DFT results

formula, symmetry, case, method, remark, result
TiB2, P6/mmm, "dissolved Be, rich limits set by the pure elements or spontaneous vacancies, ignoring other compounds", optB86b-vdW on r2SCAN geometries, the same calculation in r2SCAN missed its lab check; may not be converged with the cell's size; this route is in doubt, "equilibrium activation energy for diffusion by the Ti vacancy mechanism, relative to its most stable site (Ti-rich limit) 14.61 eV; equilibrium activation energy for diffusion by the Ti vacancy mechanism, relative to its most stable site (B-rich limit) 6.71 eV"
cubic TiRu, Pm-3m, "K solute, element-rich limits at μ_i = μ_i(pure element) or where a vacancy formation energy reaches zero, other compounds neglected", RPBE on r2SCAN geometries, the same calculation in r2SCAN missed its lab check; may not be converged with the cell's size; this route is in doubt, "equilibrium activation energy for diffusion by the Ti vacancy mechanism, relative to its most stable site (Ru-rich limit) 4.27 eV; equilibrium activation energy for diffusion by the Ti vacancy mechanism, relative to its most stable site (Ti-rich limit) 6.38 eV"
Ti5Si3, P63/mcm, "dissolved Be, rich limits set by the pure elements or spontaneous vacancies, ignoring other compounds", DFT-r2SCAN, this method missed its lab check; this route is in doubt, "equilibrium activation energy for diffusion by the Ti vacancy mechanism, relative to its most stable site (Ti-rich limit) 7.36 eV; equilibrium activation energy for diffusion by the Ti vacancy mechanism, relative to its most stable site (Si-rich limit) 3.99 eV"
orthorhombic TiSi2, Cmcm, "Mn solute, element-rich limits at μ_i = μ_i(pure element) or where a vacancy formation energy reaches zero, other compounds neglected", DFT-r2SCAN, this method missed its lab check; this route is in doubt, "equilibrium activation energy for diffusion by the Ti vacancy mechanism, relative to its most stable site (Ti-rich limit) 9.56 eV; equilibrium activation energy for diffusion by the Ti vacancy mechanism, relative to its most stable site (Si-rich limit) 6.04 eV"